DFT results

Within r²SCAN, Zr$_{2}$Co$_{2}$Ga$_{3}$Al$_{7}$ (space group Pma2) is found to have a theoretical density of 5.23 g/cm^3, an energy relative to the most stable decomposition products of 14 meV/atom, an atomisation energy per atom of 4.38 eV per atom and a DOS at E$_{F}$ of 0.28 per eV per atom.

Within r²SCAN, TaWCoPb (space group I4/mmm) is found to have a theoretical density of 13.70 g/cm^3, an energy relative to the most stable decomposition products of 121 meV/atom, an atomisation energy per atom of 5.85 eV per atom and a DOS at E$_{F}$ of 0.40 per eV per atom.

Within r2SCAN+rVV10, Cs$_{6}$Ag$_{3}$Ta$_{2}$SbTe$_{8}$Se$_{4}$ (space group Fddd) is found to have a theoretical density of 5.32 g/cm^3, an energy relative to the most stable decomposition products of 26 meV/atom and an atomisation energy per atom of 3.52 eV per atom.

Within r²SCAN, Li$_{2}$CuVO$_{4}$ (space group Pmn2$_{1}$) is found to have a theoretical density of 3.70 g/cm^3, an energy relative to the most stable decomposition products of 13 meV/atom and an atomisation energy per atom of 5.03 eV per atom.

Nd4Bi3Te (space group I4/mmm) was studied in r2SCAN+rVV10, where its theoretical density equals 8.29 g/cm^3, its energy relative to the most stable decomposition products equals -1 meV/atom and its DOS at E$_{F}$ equals 0.26 per eV per atom.

Within r2SCAN+rVV10, KHTe$_{2}$O$_{6}$F$_{2}$ (space group P$\bar{1}$) is found to have a theoretical density of 3.91 g/cm^3, an energy relative to the most stable decomposition products of 32 meV/atom and an atomisation energy per atom of 3.73 eV per atom.

K4(HNO3)3(NO3)4 (space group R3) (no spin) was studied in r2SCAN+rVV10, where its theoretical density equals 2.13 g/cm^3 and its atomisation energy per atom equals 3.80 eV per atom.

Within r2SCAN+rVV10, Zr$_{2}$Hg$_{4}$In$_{2}$N (space group P$\bar{3}$m1) is found to have a theoretical density of 11.00 g/cm^3, an energy relative to the most stable decomposition products of 76 meV/atom, an atomisation energy per atom of 3.30 eV per atom and a DOS at E$_{F}$ of 0.36 per eV per atom.

Within r²SCAN, Ga$_{9}$Al$_{7}$O$_{24}$ (space group P1) is found to have a theoretical density of 5.14 g/cm^3, an energy relative to the most stable decomposition products of 29 meV/atom and an atomisation energy per atom of 5.56 eV per atom.

Sr$_{15}$Mg$_{16}$Si$_{16}$ (space group I4mm) was studied in r²SCAN, where its theoretical density equals 2.90 g/cm^3, its energy relative to the most stable decomposition products equals 32 meV/atom, its atomisation energy per atom equals 3.18 eV per atom and its DOS at E$_{F}$ equals 0.18 per eV per atom.

pseudowollastonite-type barium germanate was studied in r²SCAN, where its theoretical density equals 4.68 g/cm^3, its energy relative to the most stable decomposition products equals -32 meV/atom and its atomisation energy per atom equals 5.39 eV per atom. Experiment gives BaGeO3 (hexagonal) a density of 4.73 g/cm³.

Mg$_{2}$Sc$_{2}$O$_{5}$ (space group Pbam) was studied in r²SCAN, where its theoretical density equals 3.90 g/cm^3 and its atomisation energy per atom equals 6.24 eV per atom.

Mg$_{2}$Be$_{3}$(PO$_{4}$)$_{3}$(OH)·6H$_{2}$O (space group P6$_{3}$) was studied in r²SCAN, where its theoretical density equals 2.34 g/cm^3, its energy relative to the most stable decomposition products equals -3 meV/atom and its atomisation energy per atom equals 4.70 eV per atom.

NiMnSn$_{2}$O$_{6}$ (space group R$\bar{3}$) was studied in r2SCAN+U, where its theoretical density equals 6.39 g/cm^3 and its energy relative to the most stable decomposition products equals 31 meV/atom.

Within r²SCAN, Y2IrGe6 (space group Cmce) is found to have a theoretical density of 7.52 g/cm^3, an energy relative to the most stable decomposition products of -14 meV/atom, an atomisation energy per atom of 4.93 eV per atom and a DOS at E$_{F}$ of 0.21 per eV per atom.

Sr$_{7}$Al$_{2}$Se$_{9}$ (space group P312) was studied in r2SCAN+rVV10, where its theoretical density equals 4.12 g/cm^3, its energy relative to the most stable decomposition products equals 85 meV/atom and its atomisation energy per atom equals 4.49 eV per atom.

MnP-type nickel monosilicide (space group Pnma) was studied in r²SCAN, where its theoretical density equals 6.06 g/cm^3, its energy relative to the most stable decomposition products equals -29 meV/atom, its atomisation energy per atom equals 5.12 eV per atom and its DOS at E$_{F}$ equals 0.25 per eV per atom. Experiment gives NiSi (Pnma) a density of 5.97 g/cm³ (orthorhombic, calculated from X-ray lattice constants).

Within r2SCAN+U, Ca$_{14}$Ti$_{13}$O$_{38}$H$_{3}$(OH) (space group Pm) is found to have a theoretical density of 3.83 g/cm^3 and an energy relative to the most stable decomposition products of 33 meV/atom.

Within r2SCAN+rVV10, W$_{23}$Sn$_{3}$Bi$_{3}$ (space group P4/nmm) is found to have a theoretical density of 15.83 g/cm^3, an energy relative to the most stable decomposition products of 42 meV/atom, an atomisation energy per atom of 7.24 eV per atom and a DOS at E$_{F}$ of 0.41 per eV per atom.

ZrMnSi (space group P$\bar{6}$2m) was studied in r²SCAN, where its theoretical density equals 5.91 g/cm^3, its energy relative to the most stable decomposition products equals 10 meV/atom, its atomisation energy per atom equals 5.28 eV per atom and its DOS at E$_{F}$ equals 0.40 per eV per atom.

Within r²SCAN, Rh$_{2}$AlPb (space group P4/mmm) is found to have a theoretical density of 11.40 g/cm^3, an energy relative to the most stable decomposition products of 209 meV/atom, an atomisation energy per atom of 4.78 eV per atom and a DOS at E$_{F}$ of 0.57 per eV per atom.

Ca$_{2}$CdO$_{3}$ (space group C2/m) was studied in r²SCAN, where its theoretical density equals 4.94 g/cm^3, its energy relative to the most stable decomposition products equals 0 meV/atom and its atomisation energy per atom equals 4.87 eV per atom.

Within r²SCAN, orthorhombic NaTaO3 (space group Pnma) is found to have a theoretical density of 7.15 g/cm^3, an energy relative to the most stable decomposition products of -56 meV/atom and an atomisation energy per atom of 6.41 eV per atom. As measured, NaTaO3 (Pnma) has a density of 7.127 g/cm³ (single crystal).

Within r2SCAN+rVV10, Al3AsTe3 (space group C2221) is found to have a theoretical density of 4.45 g/cm^3, an energy relative to the most stable decomposition products of 13 meV/atom and an atomisation energy per atom of 3.64 eV per atom.